Q: What does HSE06 give for MgSnFeF<sub>6</sub> (No. 5)?
A: The ΔH<sub>f</sub> is -2.81 eV/atom.